{"compound": "[In(C2H3N3)(OH)(H2O)4]²⁺(aq)", "system": "octahedral, singlet, ligand bound by 1 ring N, protonated at ring N; ligand, in any protonation state: 1,2,4-triazole", "method": "B3LYP-D4/C-PCM with no outer waters", "In–N_ring bond distance [angstrom]": 2.231, "In–OOH distance [angstrom]": 2.048, "In–O(water) bond distance [angstrom]": 2.259}